Calculated properties

[HSE06] CaPbS5Sn3 in #44 (remark: doubtful: the cell and its end members may not have kept one structure): mixing energy relative to CaPb4S5 and CaSn4S5 in the Immm structure = -0.467 meV per atom